Calculated properties

compound	symmetry	system	functional	remark	result
Ba4Bi2O	P21/m	neutral Li interstitial, 28-atom cell, from the pure elements	r2SCAN+D3(BJ)	doubtful	defect formation enthalpy ΔHf 0.6 eV
hexagonal Hf3N	P6322, no. 182	(11-20) slab, 13.8 Å thick	HSE06	-	mean density of states in a window of roughly ±0.2 eV centred on EF 0.538 states/eV per atom